{"formula": "bare Ge(100) p(2×2) surface with tilted dimers", "case": "surface Ge atom (bonded to 3 Ge, and to N of the adsorbate; 0.5 Å below the adsorbate-free surface's top heavy atom; one of 3 alike) beside the adsorbed product of the step Sn(NMe2)4 → Sn(NMe2)3* + NMe2*, coverage 0.78 per nm²", "xc": "r2SCAN ΔSCF on r2SCAN+rVV10 geometries", "remark": "its lab check passed, but had no case like this; a 3p hole stands in for the 3d one; the product may have lower forms", "BE(Ge 3d5/2) relative to E_vac of the surface prior to adsorption (single-line experimental calibration) [eV]": 34.16, "ΔBE(Ge 3d5/2) vs. the substrate peak [eV]": 0.36, "initial-state term of ΔE_B(Ge 3d5/2) relative to the substrate line [eV]": 0.24, "screening component of the substrate-referenced germanium 3d5/2 binding-energy shift [eV]": 0.12}